Computed values

Formula	Space group	Method	Shear modulus (Hill average) [GPa]	Young's modulus (Hill average) [GPa]	Highest zone-centre vibration of the computed cell [cm⁻¹]	Poisson's ratio (Hill average)	Longitudinal speed of sound in a polycrystal [km/s]	Transverse speed of sound in a polycrystal [km/s]
Co₂Ni₂RuSi₁₀	Imm2	GFN1-xTB (tight binding)	22.06	62.52	385.8	0.417	5.759	2.172